First-principles data

## BaCa2SnBr8 (P2/m)
r2SCAN+rVV10 results
DOS effective mass md* of the conduction band: 3.4 m_e
Nc at 300 K: 1.5e+20 cm^-3
energy of the next conduction band above the lowest one: 0.09 eV
hole effective mass: 1.3 m_e
density-of-states mass md* for holes: 1.4 m_e
hole effective density of states (Nv) at 300 K: 4.3e+19 cm^-3

## RbKMgCl4 (I4mm)
r2SCAN+rVV10 shifted to the HSE06 gap results
ordinary index no at 589 nm (E ⊥ c): 1.63
refractive index at 589 nm for light polarized along c: 1.64